First-principles data

With LDA, we obtain for a neutral cadmium vacancy (V_Cd) (site 3 of 5) in Cd5MgSeTe5 in #6 (24-atom simulation cell) (remark: doubtful) a M_tot per cell of 0.264 μB and a maximum site-projected spin moment of 0.036 μB. Calculations on a neutral Sc vacancy (site 2 of 2) in YSc3Al2N6 in P2/m (24-atom cell) with MS1 (remark: doubtful: the moment doesn't fit the electron count, so bands are partly filled on this k-mesh) yield a M_tot per cell of 2.319 μB and a maximum site-projected spin moment of 0.280 μB. Calculations on Ta substituting for Zn in Cu2ZnSiS4 in Pmn21 (1 in 4) with mBEEF yield a M_tot per cell of 1.001 μB and a maximum site-projected spin moment of 0.671 μB. Calculations on Si substituting for Fe in rhombohedral BiFeO3 in R3c (1 in 6) with PBEsol (remark: doubtful: the moment doesn't fit the electron count, so bands are partly filled on this k-mesh) yield a M_tot per cell of 4.215 μB and a maximum site-projected spin moment of 3.558 μB. Calculations on Zn substituting for Cu in a sheet of CuC4N2H4Cl2 (1 in 4) with r2SCAN+D3(BJ)-ATM yield a M_tot per cell of 3 μB and a maximum site-projected spin moment of 0.618 μB. With vdW-DF-C09, we obtain for a palladium-on-zinc substitution (Pd_Zn) in sphalerite (zinc monosulfide) (1 of 16 replaced) a M_tot per cell of 2 μB and a maximum site-projected spin moment of 0.853 μB. Calculations on neutral hydrogen in an interstitial position (H_i) in InCa3N3 in #176 (28-atom simulation cell) with r²SCAN yield a M_tot per cell of 0.938 μB and a maximum site-projected spin moment of 0.050 μB. With mTASK, we obtain for a palladium-on-yttrium substitution (Pd_Y) in β-YPS in #12 (1 of 6 replaced) a M_tot per cell of 1 μB and a maximum site-projected spin moment of 0.673 μB. Calculations on a neutral calcium vacancy (V_Ca) in FeCa2SbO6 in #14 (40-atom simulation cell) with r²SCAN (remark: not the ground state) yield a M_tot per cell of 18 μB and a maximum site-projected spin moment of 4.016 μB. With r2SCAN+D3(BJ), we obtain for a neutral carbon vacancy (V_C) (site 2 of 2) in germanium carbide (GeC) in #10 (32-atom simulation cell) (remark: doubtful) a M_tot per cell of 0.074 μB. With optPBE-vdW, we obtain for Cu substituting for Zn in CdZn2S2Te in Imm2 (25% Cu) (remark: doubtful) a M_tot per cell of 0.104 μB and a maximum site-projected spin moment of 0.022 μB. Calculations on Ir substituting for Si in thortveitite (Sc2Si2O7) in C2/m (1 in 8) with r²SCAN yield a M_tot per cell of 1 μB and a maximum site-projected spin moment of 0.464 μB. Calculations on a silicon-on-arsenic substitution (Si_As) (7-fold site) in CaAs2 in #62 (1 of 16 replaced) with HSE06 (remark: doubtful) yield a M_tot per cell of 0.000 μB and a maximum site-projected spin moment of 0.000 μB. Calculations on a gallium-on-silicon substitution (Ga_Si) in indium pyrosilicate (In2Si2O7) in #12 (1 of 8 replaced) with PBEsol yield a M_tot per cell of 1 μB and a maximum site-projected spin moment of 0.323 μB. With PBEsol, we obtain for Y substituting for Ba (10-fold site) in BaBS3 in P1 (1 in 6) (remark: doubtful: the moment doesn't fit the electron count, so bands are partly filled on this k-mesh) a M_tot per cell of 0.779 μB and a maximum site-projected spin moment of 0.069 μB. With PBEsol, we obtain for a zinc-on-gallium substitution (Zn_Ga) in Ga2Si2O7 in #12 (1 of 8 replaced) a M_tot per cell of 1 μB and a maximum site-projected spin moment of 0.106 μB.